Formula  Space group  Case  Theory  Lowest optical-branch frequency at the BZ center (negative for an imaginary mode) [cm⁻¹]
CdI2-type GeI2  P-3m1  +0.75% biaxial strain in the (0001) plane  r2SCAN+rVV10  54.98
CsSrAs  P4/nmm, tetragonal  -  PET-OMAD-S (machine-learned potential)  29.21
CsRbZn2Bi2  P-3m1, trigonal  -  DFT (PBEsol)  31.46
CrO2  Pa-3  -  DFT (PBEsol)  205.8
RhPt2Zn  Cmmm  -4.5% biaxial strain in the (001) plane  DFT (PBEsol)  76.90
SrPtAuZn  R3m, rhombohedral  -  DFT (r2SCAN)  80.33
Mg2WCu3  P4/mmm, tetragonal  -  SOGGA  87.52
NbPd2  Immm  at 4 GPa  DFT (r2SCAN)  138.3